Q: What does DFT (r2SCAN) give for Hf3InN2 (P63/mmc)?
A: The magnetization M is 0.00 μB/atom.

Task: estimate the DFT (r2SCAN) result for Ca2CuIn3 (Cm).
Answer: magnetization M 0.00 μB/atom

Task: estimate the HSEsol result for In8ZnY7Te16 (Cm).
Answer: magnetization M 0.00 μB/atom

Task: estimate the r2SCANh result for Zn15PbGe16As8P24 (P1).
Answer: magnetization M 0.00 μB/atom

Q: What does DFT (r2SCAN) give for TiY5N4 (C2/m)?
A: The magnetization M is 0.00 μB/atom.

Task: estimate the DFT (r2SCAN) result for Pd7Al3 (C2/m).
Answer: magnetization M 0.00 μB/atom

Q: What does DFT (r2SCAN) give for SnZn2O4 (Pnma)?
A: The magnetization M is 0.00 μB/atom.

Q: What does r2SCAN+rVV10 give for Zr2N (P42/mnm)?
A: The magnetization M is 0.00 μB/atom.

Q: What does DFT (r2SCAN) give for GaNaK2P2 (Ibam)?
A: The magnetization M is 0.00 μB/atom.

Task: estimate the DFT-PBEsol result for YTi2Ga4 (I4/mmm).
Answer: magnetization M 0.00 μB/atom

Task: estimate the r2SCAN+rVV10 result for Ba(BrO3)2·H2O (C2/c).
Answer: magnetization M 0.00 μB/atom

Task: estimate the r2SCAN+rVV10 result for AlLiK2P2 (Ibam).
Answer: magnetization M 0.00 μB/atom

Q: What does r2SCANh give for Sr16Ge7WO32 (P1)?
A: The magnetization M is 0.00 μB/atom.

Q: What does r2SCAN+rVV10 give for MgNa6O4 (P63mc)?
A: The magnetization M is 0.00 μB/atom.

Q: What does HSEsol give for Sn4CuPb11Te16 (P1)?
A: The magnetization M is 0.00 μB/atom.

Task: estimate the r2SCAN+rVV10 result for GaEu2Ca (P4/mmm).
Answer: magnetization M 0.00 μB/atom